Computed values

Tl3(TeO3)F (R3m, #160) by r²SCAN => net spin moment 0.00 Bohr magnetons per atom
YCuAl2 (Cmcm) by r2SCAN, from the optical spectrum => plasma frequency of the Drude term 3.00 eV
cubic aluminum antimonide by r²SCAN => formation energy per atom -0.27 eV per atom; vs expt.: formation enthalpy = -12.034 kcal/mol (298 K)
NbMoO5Cl (Cm, #8) by HSE06 => computed minimum vertical gap between the valence and conduction bands 3.43 eV